Simulation summary

Q: What does RPBE//rev-vdW-DF2 give for the reaction Mo(Cp)* + O* → Mo* + cyclo[CH(O)CHCHCHCH]* on Mo(321) (remark: this method puts whole depositions too far uphill)?
A: The reaction energy (each species adsorbed separately) is 1.40 eV.